Calculated properties

[r2SCAN on r2SCAN+rVV10 geometries] amorphous Al₂O₃ with a surface fluorine density of 7.2 nm⁻², F atom (bonded to Mo, and to Al of the surface) of intact adsorbed MoF6, adsorbed at a surface density of 0.90 × 10¹⁴ per cm² (remark: one small patch, and a learned potential made the glass; the surface is metastable, as it has a lower form; at best metastable, as a reacted form is lower; less sure, as electrons probably drifted into a level that the hole pulls down): Bader atomic charge q(F) in the core-hole final state, hole charge counted = -0.01 e, Bader electrons gained by the adsorbate upon core-hole creation (overestimates the charge transfer) = 0.15
[r2SCAN on r2SCAN+rVV10 geometries] bare amorphous InGaZnO4, F atom (in ClF2; bonded to Cl, and to In of the surface) of reacted ClF3 (split into ClF2 (on In and O) and F (on Zn)), coverage 0.86 per nm² (remark: one small patch, and a learned potential made the glass; other products may be lower): ground-state q_Bader(F) = -0.59 e
[r2SCAN on r2SCAN+rVV10 geometries] clean Rh(111) surface, F atom (bonded to 2 Rh of the surface) of reacted ClF3 (split into Cl (on Rh) and 3 × F (on Rh)), adsorbed at a surface density of 1.01 × 10¹⁴ per cm² (remark: other products may be lower): ground-state q_Bader(F) = -0.61 e, Bader atomic charge q(F) in the core-hole final state, hole charge counted = -0.03 e, Bader electrons gained by the adsorbate upon core-hole creation (overestimates the charge transfer) = 0.47
[r2SCAN on r2SCAN+rVV10 geometries] clean Ru(0001) surface, F atom (bonded to C; one of 3 alike) of intact adsorbed CF3COOH, adsorbed at a surface density of 0.99 × 10¹⁴ per cm²: ground-state q_Bader(F) = -0.68 e, Bader atomic charge q(F) in the core-hole final state, hole charge counted = 0.04 e, Bader electrons gained by the adsorbate upon core-hole creation (overestimates the charge transfer) = 0.40, range (max − min) of F 1s shifts over like atoms in the initial-state approximation = 0.11 eV
[r2SCAN on r2SCAN+rVV10 geometries] gaseous trifluoromethane (CHF3), F atom (bonded to C; one of 3 alike), isolated molecule: ground-state q_Bader(F) = -0.66 e, Bader atomic charge q(F) in the core-hole final state, hole charge counted = 0.09 e
[r2SCAN on r2SCAN+rVV10 geometries] clean (100) surface of silicon with p(2×2) ordering of buckled dimers, F atom (bonded to Si of the surface) of reacted SiF4 (split into F3Si (on Si) and F (on Si)), adsorbed at a surface density of 0.85 × 10¹⁴ per cm² (remark: other products may be lower): ground-state q_Bader(F) = -0.86 e, Bader atomic charge q(F) in the core-hole final state, hole charge counted = -0.06 e, Bader electrons gained by the adsorbate upon core-hole creation (overestimates the charge transfer) = -0.08
[r2SCAN meta-GGA] low quartz (SiO₂), fluorine interstitial defect (Fᵢ), charge -1, atom: F with 1 Si at 1.72 Å, part of the defect: F Bader charge q (ground state) = -0.88 e
[r2SCAN on r2SCAN+rVV10 geometries] fluorinated monoclinic HfO2(-111), with 18.3 F per nm², surface F atom (bonded to Hf, and to Hf of the adsorbate; 0.5 Å below the adsorbate-free surface's top heavy atom; one of 3 alike) beside reacted HfI4 (split into HfI3 (on F) and I (on Hf)), coverage 0.76 per nm² (remark: the surface is metastable, as it has a lower form; other products may be lower): ground-state q_Bader(F) = -0.75 e, Bader atomic charge q(F) in the core-hole final state, hole charge counted = -0.03 e, range (max − min) of F 1s shifts over like atoms in the initial-state approximation = 0.16 eV
[r2SCAN meta-GGA] cubic TiN (space group Fm3̄m), F bound to the Ti vacancy, F with 3 Ti and 4 N neighbors: net Bader charge of fluorine = -0.70 e, F Bader volume = 8.6 Å³
[r2SCAN on r2SCAN+rVV10 geometries] clean Mo(110) surface, F atom (bonded to 3 Mo of the surface) of adsorbed atomic F, adsorbed at a surface density of 0.89 × 10¹⁴ per cm²: ground-state q_Bader(F) = -0.75 e, Bader atomic charge q(F) in the core-hole final state, hole charge counted = -0.09 e, Bader electrons gained by the adsorbate upon core-hole creation (overestimates the charge transfer) = 0.34
[r2SCAN on r2SCAN+rVV10 geometries] clean C54-TiSi₂(001), F atom (bonded to C, and to Ti of the surface; F-C 1.33 Å, F-surface Ti 2.41 Å) of intact adsorbed hexafluorobutadiene, adsorbed at a surface density of 0.64 × 10¹⁴ per cm² (remark: the thin slab distorts; the surface is metastable, as it has a lower form; at best metastable, as a reacted form is lower): ground-state q_Bader(F) = -0.71 e, Bader atomic charge q(F) in the core-hole final state, hole charge counted = -0.03 e, Bader electrons gained by the adsorbate upon core-hole creation (overestimates the charge transfer) = 0.57
[r2SCAN on r2SCAN+rVV10 geometries] adsorbate-free CoSi₂(111) cut to expose an intact Si-Co-Si sandwich layer, F atom (in C4F5; bonded to C; one of 5 alike) of reacted hexafluorobutadiene (split into C4F5 (on Co and Si) and F (on Si)), adsorbed at a surface density of 0.91 × 10¹⁴ per cm² (remark: other products may be lower): ground-state q_Bader(F) = -0.66 e, Bader atomic charge q(F) in the core-hole final state, hole charge counted = 0.03 e, Bader electrons gained by the adsorbate upon core-hole creation (overestimates the charge transfer) = 0.55, range (max − min) of F 1s shifts over like atoms in the initial-state approximation = 0.24 eV
[r2SCAN meta-GGA] amorphous SiO2 between Ru(0001) electrodes with 1.1 more O per nm², added F atom (bonded to 1 Si at 1.61 Å and 1 Ru at 2.42 Å with an angle of 113°; 2.4 Å into the amorphous SiO2 from the electrode's outer plane) at F on O's site (2.4 Å into the amorphous SiO2 from the electrode's outer plane) in a stack (remark: one small model of the interface): q_Bader(F) in the ground state = -0.88 e, core-hole-induced increase in on-site electron occupation for bands within about 1 eV of EF = 0.00
[r2SCAN meta-GGA] monoclinic ZrO₂ (space group P2₁/c), complex formed by a germanium dopant on a zirconium site and a fluorine interstitial defect (Ge_Zr–Fᵢ), charge -3, atom: F with 3 Zr at 2.20 to 2.65 Å and 6 O at 2.32 to 2.75 Å, part of the defect: F Bader charge q (ground state) = -0.81 e
[r2SCAN meta-GGA] excess fluorine atom in a-Ti₃₅Si₂₂N₄₃, in one cell, at the highest saddle of the easiest endless path, with nearby atoms Ti 1.99, Ti 2.00, Si 2.40 Å away (remark: a learned potential made the glass): Bader effective charge of F = -0.82 e, approximate V̄_F per atom = 9.8 Å³, maximum atomic displacement in the host (occurring for Si) = 0.97 angstrom
[r2SCAN on r2SCAN+rVV10 geometries] clean Co(0001) surface, F atom (bonded to Mo, and to Co of the surface; one of 3 alike) of intact adsorbed MoF6, adsorbed at a surface density of 1.19 × 10¹⁴ per cm² (remark: at best metastable, as a reacted form is lower): ground-state q_Bader(F) = -0.69 e, Bader atomic charge q(F) in the core-hole final state, hole charge counted = -0.03 e, Bader electrons gained by the adsorbate upon core-hole creation (overestimates the charge transfer) = 0.68, range (max − min) of F 1s shifts over like atoms in the initial-state approximation = 0.18 eV